Computed values

1. tetragonal SnHfO₄ in #88: PBE (remark: doubtful: the cell and its end members may not have kept one structure) E_mix (ref. HfO₂ and SnO₂, both P42/nmc) -23.68 meV/atom